crystal & space group & functional & result \\
\hline
rhombohedral Sr$_{3}$Au$_{2}$Te$_{2}$ & R$\bar{3}$m & DFT (r2SCAN) & electron velocity at the Fermi level 6.63 10⁵ m/s \\
Sc5Si3 & P63/mcm & DFT (r2SCAN) & electron velocity at the Fermi level 1.99 10⁵ m/s \\
tetragonal La$_{4}$Pt$_{2}$Au & I$\bar{4}$2d & DFT (r2SCAN) & electron velocity at the Fermi level 1.56 10⁵ m/s \\
Ti2Mo3Si3 & P1 & r²SCAN+rVV10 & electron velocity at the Fermi level 1.99 10⁵ m/s; minimum plasma frequency over all directions 1.78 eV; electron mean free path–resistivity product λρ_0 29.5 10⁻¹⁶ Ω m²; best-axis resistivity scaling figure of merit ρ$_{0}$ × λ 27.1 10⁻¹⁶ Ω m²; resistivity–mean free path product along the least favorable axis 32.3 10⁻¹⁶ Ω m²; maximum plasma frequency over all directions 2.01 eV \\